Within PET-OMAD-S (machine-learned potential), trigonal SrLaAl2Si2 (P-3m1, #164) is found to have a G_VRH of 39.07 GPa, a modulus of elasticity (Hill average) of 96.63 GPa, a second-order elastic constant C11 of 126.7 GPa, a second-order elastic constant C12 of 46.83 GPa, a second-order elastic constant C13 of 37.41 GPa and a second-order elastic constant C33 of 74.93 GPa.
Within PET-OMAD-S (machine-learned potential), Nb5V (C2/m) is found to have a G_VRH of 18.29 GPa, a modulus of elasticity (Hill average) of 52.69 GPa, a VRH Poisson's ratio of 0.441, a longitudinal acoustic velocity (polycrystalline average) of 4.513 km/s, a transverse sound velocity vt of the polycrystalline aggregate of 1.468 km/s and a θD from the mean sound velocity of 194.2 K.
rhombohedral CdLaLuSiO6 (R3, #146) was studied in SevenNet-0 (machine-learned potential), where its G_VRH equals 53.99 GPa, its modulus of elasticity (Hill average) equals 144.4 GPa, its second-order elastic constant C11 equals 250.2 GPa, its second-order elastic constant C12 equals 132.2 GPa, its second-order elastic constant C13 equals 84.47 GPa and its second-order elastic constant C33 equals 234.6 GPa.
Within PBEsol, Rb4HI3 (Cmmm) is found to have a G_VRH of 5.31 GPa, a modulus of elasticity (Hill average) of 13.66 GPa, an ω_max(Γ) of the simulation cell of 353.2 cm-1, a VRH Poisson's ratio of 0.285, a longitudinal acoustic velocity (polycrystalline average) of 2.279 km/s and a transverse sound velocity vt of the polycrystalline aggregate of 1.249 km/s.
Within SevenNet-0 (machine-learned potential), tetragonal KHCl2 (I4/mcm, #140) is found to have a G_VRH of 6.88 GPa, a modulus of elasticity (Hill average) of 17.62 GPa, a second-order elastic constant C11 of 30.21 GPa, a second-order elastic constant C12 of 19.25 GPa, a second-order elastic constant C13 of 5.06 GPa and a second-order elastic constant C33 of 15.11 GPa.
tetragonal Rh2ZnGa (P4/mmm, #123) was studied in PET-MAD-S 1.6 (machine-learned potential), where its G_VRH equals 88.09 GPa, its modulus of elasticity (Hill average) equals 227.5 GPa, its second-order elastic constant C11 equals 296.7 GPa, its second-order elastic constant C12 equals 128.2 GPa, its second-order elastic constant C13 equals 124.9 GPa and its second-order elastic constant C33 equals 284.9 GPa.
MoFe2Rh (I4/mmm) was studied in MACE-MPA-0 (machine-learned potential), where its G_VRH equals 85.33 GPa, its modulus of elasticity (Hill average) equals 223.4 GPa, its second-order elastic constant C11 equals 273.5 GPa, its second-order elastic constant C12 equals 180.4 GPa, its second-order elastic constant C13 equals 152.1 GPa and its second-order elastic constant C33 equals 248.1 GPa.
Within vdW-DF3-opt1, rhombohedral As4Se3 (R-3m, #166) is found to have a G_VRH of 30.81 GPa, a modulus of elasticity (Hill average) of 76.86 GPa, a second-order elastic constant C11 of 117.8 GPa, a second-order elastic constant C12 of 37.44 GPa, a second-order elastic constant C13 of 34.09 GPa and a second-order elastic constant C33 of 50.71 GPa.
rhombohedral Al5P3BiSb (R3m, #160) was studied in SevenNet-0 (machine-learned potential), where its G_VRH equals 21.35 GPa, its modulus of elasticity (Hill average) equals 57.48 GPa, its second-order elastic constant C11 equals 95.82 GPa, its second-order elastic constant C12 equals 43.72 GPa, its second-order elastic constant C13 equals 43.31 GPa and its second-order elastic constant C33 equals 110.0 GPa.
tetragonal Zn4Ag3 (I4/mmm, #139) was studied in PET-OMat-S (machine-learned potential), where its G_VRH equals 22.32 GPa, its modulus of elasticity (Hill average) equals 61.36 GPa, its second-order elastic constant C11 equals 115.9 GPa, its second-order elastic constant C12 equals 59.11 GPa, its second-order elastic constant C13 equals 76.91 GPa and its second-order elastic constant C33 equals 82.79 GPa.
tetragonal MgAg2GeS4 (P-42m, #111) was studied in PBEsol, where its G_VRH equals 17.78 GPa, its modulus of elasticity (Hill average) equals 48.93 GPa, its second-order elastic constant C11 equals 80.11 GPa, its second-order elastic constant C12 equals 59.25 GPa and its second-order elastic constant C13 equals 57.79 GPa.
Within PET-OMAD-S (machine-learned potential), monoclinic SrO2 (C2/c, #15) is found to have a G_VRH of 40.33 GPa, a modulus of elasticity (Hill average) of 102.8 GPa, a VRH Poisson's ratio of 0.275, a longitudinal acoustic velocity (polycrystalline average) of 5.375 km/s, a transverse sound velocity vt of the polycrystalline aggregate of 2.996 km/s and a θD from the mean sound velocity of 405.1 K.
RbN3 (R-3m) was studied in PET-MAD-S 1.6 (machine-learned potential), where its G_VRH equals 5.26 GPa, its modulus of elasticity (Hill average) equals 14.16 GPa, its second-order elastic constant C11 equals 20.58 GPa, its second-order elastic constant C12 equals 6.80 GPa, its second-order elastic constant C13 equals 14.14 GPa and its second-order elastic constant C33 equals 42.45 GPa.
Within PET-MAD-S 1.6 (machine-learned potential), trigonal K2InScS4 (P-3m1, #164) is found to have a G_VRH of 31.55 GPa, a modulus of elasticity (Hill average) of 78.41 GPa, a second-order elastic constant C11 of 99.19 GPa, a second-order elastic constant C12 of 34.43 GPa, a second-order elastic constant C13 of 24.54 GPa and a second-order elastic constant C33 of 92.79 GPa.
Within PET-OMat-S (machine-learned potential), tetragonal Ni6SnAs (P4/mmm, #123) is found to have a G_VRH of 66.22 GPa, a modulus of elasticity (Hill average) of 176.2 GPa, a second-order elastic constant C11 of 238.4 GPa, a second-order elastic constant C12 of 137.0 GPa, a second-order elastic constant C13 of 141.5 GPa and a second-order elastic constant C33 of 241.4 GPa.
Within MACE-MPA-0 (machine-learned potential), BaNiRhP2 (I-4m2) is found to have a G_VRH of 34.12 GPa, a modulus of elasticity (Hill average) of 87.68 GPa, a second-order elastic constant C11 of 133.9 GPa, a second-order elastic constant C12 of 37.96 GPa, a second-order elastic constant C13 of 47.53 GPa and a second-order elastic constant C33 of 86.43 GPa.
TiMn3Au8 (Immm) was studied in MACE-MPA-0 (machine-learned potential), where its G_VRH equals 48.31 GPa, its modulus of elasticity (Hill average) equals 129.6 GPa, its ω_max(Γ) of the simulation cell equals 209.4 cm-1, its enthalpy of mixing ΔH_mix from the I4/mmm end members MnAu2 and TiAu2 equals 0.370 meV/atom, its VRH Poisson's ratio equals 0.341 and its longitudinal acoustic velocity (polycrystalline average) equals 3.735 km/s.
Within PET-MAD-S 1.6 (machine-learned potential), orthorhombic Ir3Mg (Cmmm, #65) is found to have a G_VRH of 127.9 GPa, a modulus of elasticity (Hill average) of 325.4 GPa, a VRH Poisson's ratio of 0.272, a longitudinal acoustic velocity (polycrystalline average) of 4.857 km/s, a transverse sound velocity vt of the polycrystalline aggregate of 2.718 km/s and a θD from the mean sound velocity of 370.2 K.
Within PET-OMAD-S (machine-learned potential), orthorhombic InP (Cmc21, #36) is found to have a G_VRH of 29.94 GPa, a modulus of elasticity (Hill average) of 77.64 GPa, a VRH Poisson's ratio of 0.297, a longitudinal acoustic velocity (polycrystalline average) of 4.663 km/s, a transverse sound velocity vt of the polycrystalline aggregate of 2.507 km/s and a θD from the mean sound velocity of 283.5 K. Experiment gives InP (F-43m) a shear modulus of 33 GPa, a Poisson's ratio of 0.36, a longitudinal speed of sound of 5.13 km/s and a Debye temperature of 321 K. Experiment gives InP (zincblende, F-43m) a Young's modulus of 93.8 GPa (isotropic polycrystal average) and a transverse speed of sound of 3.103 km/s (300 K, one of two shear modes).
Within PET-OMat-S (machine-learned potential), cubic Nb3CrRu4 (Im-3m, #229) is found to have a G_VRH of 33.47 GPa, a modulus of elasticity (Hill average) of 95.31 GPa, a second-order elastic constant C11 of 216.6 GPa, a second-order elastic constant C12 of 204.5 GPa, a second-order elastic constant C44 of 84.74 GPa and a VRH Poisson's ratio of 0.424.
Within r²SCAN, GeSiO4 (P2/c) is found to have a G_VRH of 185.8 GPa, a modulus of elasticity (Hill average) of 460.3 GPa, a VRH Poisson's ratio of 0.239, a longitudinal acoustic velocity (polycrystalline average) of 9.982 km/s and a transverse sound velocity vt of the polycrystalline aggregate of 5.848 km/s.
Within MACE-MPA-0 (machine-learned potential), TaRuCu4 (F-43m) is found to have a G_VRH of 78.36 GPa, a modulus of elasticity (Hill average) of 208.4 GPa, a second-order elastic constant C11 of 326.1 GPa, a second-order elastic constant C12 of 143.5 GPa, a second-order elastic constant C44 of 70.74 GPa and a VRH Poisson's ratio of 0.330.
Within optB88-vdW, rhombohedral TaTe2H (R3m, #160) is found to have a G_VRH of 30.45 GPa, a modulus of elasticity (Hill average) of 75.27 GPa, a second-order elastic constant C11 of 134.6 GPa, a second-order elastic constant C12 of 42.14 GPa and a second-order elastic constant C13 of 16.51 GPa.
monoclinic Ca2ZnNAs (P21/m, #11) was studied in PET-OMat-S (machine-learned potential), where its G_VRH equals 36.55 GPa, its modulus of elasticity (Hill average) equals 90.61 GPa, its VRH Poisson's ratio equals 0.240, its longitudinal acoustic velocity (polycrystalline average) equals 5.239 km/s, its transverse sound velocity vt of the polycrystalline aggregate equals 3.066 km/s and its θD from the mean sound velocity equals 372.7 K.